r²SCAN predicts that Sr12Zn6In in Im-3 has an average partial charge on strontium by Bader partitioning of 1.11 e, an average partial charge on zinc by Bader partitioning of -1.59 e and an average partial charge on indium by Bader partitioning of -2.87 e. r²SCAN predicts that tetragonal BaHfLi₂S₄ in I4̄2m, #121 has a Ba 5p PDOS per atom integrated over occupied states of 6.0, a barium 5p band centre (filled states only, valence band top at zero) of -11.83 eV, a Hf 5d PDOS per atom integrated over occupied states of 2.6, a S 3p PDOS per atom integrated over occupied states of 5.0 and a sulfur 3p band centre (filled states only, valence band top at zero) of -1.57 eV. r²SCAN predicts that WCoRu in Ima2 has a magnetic moment on the tungsten atom of -0.06 Bohr magnetons, a magnetic moment on the cobalt atom of 0.45 Bohr magnetons and a magnetic moment on the ruthenium atom of 0.14 Bohr magnetons. r2SCAN+rVV10 gives monoclinic P₂S₃ in P2₁/c, #14 a B/G ratio of 1.59, a longitudinal sound velocity of 3.99 km s⁻¹, a transverse acoustic velocity of 2.34 km s⁻¹, an average acoustic velocity of 2.59 km s⁻¹, a TD of 273 K and a theoretical minimum κL of 0.60 W/(m K). HSE gives trigonal FeHgO₆Pu in P3̄1c, #163 a calculated smallest direct band-gap energy Eg,dir of 2.08 eV. r²SCAN gives orthorhombic Ir₅La₂Ni₅ in Pmmm, #47 a G-modulus of 84.9 GPa, a modulus of elasticity of 223 GPa, a lateral contraction ratio ν of 0.32, a ρ_calc of 13.4 g cm⁻³, a K of 201 GPa and a universal anisotropic index of 0.10. r²SCAN predicts that monoclinic F₈MgSc₂ in C2/m, #12 has a Vzz(Mg) of -1.95 ×10²¹ V/m², an EFG asymmetry parameter η at the Mg site of 0.71, an absolute value of the nuclear quadrupole coupling constant of magnesium of 9.37 MHz, a highest zero-field quadrupole resonance frequency of the Mg nuclei of 2.60 MHz, a Vzz(Sc) of -4.67 ×10²¹ V/m² and an EFG asymmetry parameter η at the Sc site of 0.47. HSE gives RbCaBrCl2 in P4/mmm a calculated smallest direct band-gap energy Eg,dir of 6.17 eV and a calculated band-gap energy (incl. SOC) of 5.84 eV. r²SCAN gives orthorhombic AlC₂V₅ in Immm, #71 a Vzz(Al) of 2.32 ×10²¹ V/m², an EFG asymmetry parameter η at the Al site of 0.07, an absolute value of the nuclear quadrupole coupling constant of aluminum of 8.22 MHz, a highest zero-field quadrupole resonance frequency of the Al nuclei of 2.46 MHz, a Vzz(C) of -0.10 ×10²¹ V/m² and an EFG asymmetry parameter η at the C site of 0.72. r2SCAN+U gives orthorhombic BaCoO₆Se₂ in Pnma, #62 a Ba 5p PDOS per atom integrated over occupied states of 6.0, a barium 5p band centre (filled states only, valence band top at zero) of -11.17 eV, a Co 3d PDOS per atom integrated over occupied states of 7.2, a cobalt 3d band centre (filled states only, valence band top at zero) of -2.22 eV, a Se 4p PDOS per atom integrated over occupied states of 2.2 and a selenium 4p band centre (filled states only, valence band top at zero) of -5.22 eV. r2SCAN+rVV10 gives monoclinic GeI₄Sr₄ in C2/m, #12 an E above hull of 0.0 meV atom⁻¹, a crystal binding energy relative to isolated atoms of 3.54 eV/atom, a ρ_calc of 4.28 g cm⁻³ and a ΔHf (incl. SOC) of -1.562 eV/atom. HSE predicts that orthorhombic FeGe₂O₄ in Imma, #74 has a size of the largest magnetic moment inside any iron atomic sphere of 3.37 Bohr magnetons.